{"compound": "ordered LiTa0.5Nb0.5O3", "space_group": "P4/m, tetragonal", "method": "DFT (PBE)", "electron effective mass m* [m_e]": 0.46}